Calculated properties

At the SevenNet-0 (machine-learned potential) level, the (010) surface of cementite-type Pd<sub>3</sub>P (t<sub>film</sub> = 3.7 Å) shows a surface energy σ of 1.18 J/m².
At the rSCAN level, the (11-20) surface of Al<sub>2</sub>NP in P3m1 (t<sub>film</sub> = 8.6 Å) (remark: doubtful: it includes the strain energy of another functional's geometry) shows a surface energy σ of 0.38 J/m².
At the PET-OMAD-S (machine-learned potential) level, the (110) surface of RuGe in Pm-3m (t<sub>film</sub> = 6.4 Å) shows a surface energy σ of 1.37 J/m².
At the LDA level, the (010) surface of Pt<sub>2</sub>GeSi in P2<sub>1</sub>/m (t<sub>film</sub> = 5.5 Å) (remark: doubtful: it includes the strain energy of another functional's geometry) shows a surface energy σ of 1.77 J/m².
According to PBE, the (11-20) surface of TaVN2 in P-6m2 (4.3 Å film) has a surface energy σ of 2.96 J/m².
At the PBE level, the (010) surface of chalcostibite-type CuSbSe<sub>2</sub> (t<sub>film</sub> = 6.1 Å) shows a surface energy σ of 0.24 J/m².
According to PBEsol, the (100) surface of Li<sub>3</sub>Cl<sub>2</sub>I in I4/mmm (t<sub>film</sub> = 7.8 Å) has a surface energy σ of 0.17 J/m².
At the PBE level, the (001) surface of B20 NiSi (t<sub>film</sub> = 6.8 Å) shows a surface energy σ of 0.88 J/m².